First-principles data

| crystal | case | functional | remark | result |
|---|---|---|---|---|
| electron-impact ion-pair formation from gas-phase MoCl(CO)2 giving Mo(CO)2⁺ and Cl⁻ | - | ωB97M-V//ωB97X-D3(BJ) | not checked against measurements; a ground state's spin is unsure | thermodynamic threshold energy at 0 K 7.50 eV |
| 3C-SiC:Te (F-43m, 0.926% of C sites, [Te] = 4.5×10²⁰ cm⁻³) | periodic dopants in the neutral charge state, lattice vectors of the r2SCAN-relaxed undoped host, spin-orbit effects omitted | LAK on r²SCAN geometries | not checked against measurements | rms electron–impurity matrix element times supercell volume at momentum transfer 1.44 Å⁻¹, 0.00 eV from the band edge 300 eV Å³ |
| SiBr3Cl adsorbed on Si-terminated ZrSi2(021) (axes c < a < b) | - | detailed balance with unit sticking on r²SCAN+rVV10//rev-vdW-DF2 | the same calculation in rev-vdW-DF2 missed its lab check on binding energies | log10 of the desorption rate constant in s⁻¹ at 200 °C 12.4; log10 of the desorption rate constant in s⁻¹ at 300 °C 13.1; log10 of the desorption rate constant in s⁻¹ at 400 °C 13.5 |
| amorphous In-Ga-Zn oxide (In:Ga:Zn = 3:2:1) | In atom (bonded to 5 O at 2.06 to 2.20 Å), defect-free, quenched sample 1 | r²SCAN with semicore states | such values missed their lab check, which had only other elements; a learned potential made the glass; the sign means little, as η is near 1 | ¹¹⁵In nuclear quadrupole coupling constant (C_Q) 124 MHz |
| gas-phase reaction Rh(C5Me5)(cod) → Rh(cod) + C5Me5 | cod: 1,5-cyclooctadiene | a collision-limit estimate on r²SCAN-D4//PBE0-D3(BJ) | not checked against measurements | log10 of the upper-bound first-order rate constant (s⁻¹) in the high-pressure limit at 200 °C -19.2; log10 of the upper-bound first-order rate constant (s⁻¹) in the high-pressure limit at 300 °C -12.0; log10 of the upper-bound first-order rate constant (s⁻¹) in the high-pressure limit at 400 °C -7.1 |
| amorphous HfF$_4$ (a-HfF$_4$) | ligand transfer F* + HCl → Cl* + HF, which hands Cl to a top Hf atom (originally bonded to 6 F), cell area 1.39 nm² | HSE06-D3(BJ)//r²SCAN+rVV10 | not checked against measurements; one site of one small amorphous model | reactant adsorption energy before reaction (negative means binding) -0.49 eV; E$_{rxn}$, isolated reactants to isolated products 0.10 eV; final-state energy before desorption, relative to the separated reactants -0.37 eV; desorption energy of the product molecule 0.47 eV |
| tetragonal (P42/nmc) ZrO2 with Ce on 6.25% of the cation sites | stress-free, one quasi-random Zr30Ce2O64 cell | r²SCAN+rVV10 | - | cell volume per cation 33.97 Å^3 |
| bare Mo(110) slab | surface Mo atom (bonded to 10 Mo, and to C of the adsorbate; level with the adsorbate-free surface's top heavy atom) beside intact adsorbed benzaldehyde, adsorbed at an areal density of 0.89/nm² | r²SCAN+rVV10 | - | shortest Mo-Mo bond distance 2.66 Å; d$_{max}$(Mo–Mo) 3.16 Å; distance from surface Mo to the bonded C atom of the adsorbate 2.54 Å |